Calculated properties

Q: What does HSE06 ΔSCF on r²SCAN+rVV10 geometries give for a C atom (in C6H16NSi; bonded to 3 H and C; one of 4 alike) of the adsorbed product of the step SiH3* → SiH2* + H* (earlier: SiH3(NiPr2) dissociates at its bond to NiPr2) on bare (0001) surface of α-Al₂O₃ (surface coverage 0.73 nm⁻²) (remark: its lab check passed, but had no case like this; the product may have lower forms)?
A: The binding energy Eb of the carbon 1s level with respect to the vacuum level of the surface without adsorbates (calibrated to one measured line) is 289.12 eV.

Task: estimate the r²SCAN ΔSCF on r²SCAN+rVV10 geometries result for a C atom (in a molecule with no bond to the surface; bonded to 2 H, C and Si) of intact adsorbed Si(nPr)(OMe)3 on α-cristobalite SiO₂(101) surface with 2.4 OSi(CH3)3 and 2.4 OH groups per nm² (surface coverage 0.61 nm⁻²) (remark: its lab check passed, but had no case like this; one of several forms of this termination).
Answer: binding energy Eb of the carbon 1s level with respect to the vacuum level of the surface without adsorbates (calibrated to one measured line) 289.47 eV

Q: What does r²SCAN ΔSCF on r²SCAN+rVV10 geometries give for a C atom (bonded to 3 H and C; one of 2 alike) of intact adsorbed Ru(EtCp)2 on HfO₂(001) (monoclinic, clean surface) (surface coverage 0.95 nm⁻²) (remark: its lab check passed, but had no case like this; the surface is metastable, as it has a lower form; partly dissociated, with a bond stretched by over 18%; a bond of the surface opens)?
A: The binding energy Eb of the carbon 1s level with respect to the vacuum level of the surface without adsorbates (calibrated to one measured line) is 290.23 eV.

Q: What does r²SCAN ΔSCF on r²SCAN+rVV10 geometries give for a C atom (in CO; bonded to O, and to Cu of the surface) of the adsorbed product of the step CoCp(CO)2 → Co(C5H5)(CO)* + CO* on clean (110) surface of copper (surface coverage 0.93 nm⁻²) (remark: its lab check passed, but had no case like this; the product may have lower forms)?
A: The EB(C 1s) (EF = 0, calibrated to one experimental line) is 286.14 eV.